Computed values

[r2SCAN meta-GGA] RuBeSi [I4mm]: total magnetic moment per atom = 0.00 μB/atom
[r2SCAN+D4] Zr2CI2 [P-3m1]: V/N = 23.2 Å³ per atom
[DFT (PBEsol)] NiAlSi [F-43m]: resistivity ρ at 300 K = 6.5 μΩ-cm
[r2SCAN meta-GGA] NbCu7 [Fm-3m]: density = 8.83 g/cm^3, energy above the convex hull of competing phases = 242 meV/atom, atomisation energy per atom = 3.98 eV per atom, N(EF) = 0.38 per eV per atom